Task: estimate the r2SCAN+D3(BJ) result for a nitrogen atom occupying an oxygen lattice site in LaYO3 (space group P-6m2) (1/18 substitution).
Answer: ΔE_sub 5.37 eV